Compound & Case & Functional & Remark & Energy change on going from the separated reactants to the separated products [eV] & ΔE_rxn from the separated reactants to the adsorbed products, prior to desorption [eV] & Desorption energy of the gas-phase product [eV] \\
\hline
β-phase Ga₂O₃(010) surface after hydroxylation, with areal densities of 5.8 nm⁻² for terminal OH and 5.8 nm⁻² for bridging OH & reaction O-H* + Hf(NMe2)4 → O-Hf(NMe2)3* + HNMe2 (first ligand exchange), in-plane supercell area 1.37 nm² & RPBE//r²SCAN+rVV10 & not checked against measurements; other bonds change too & -0.03 & 0.16 & -0.19 \\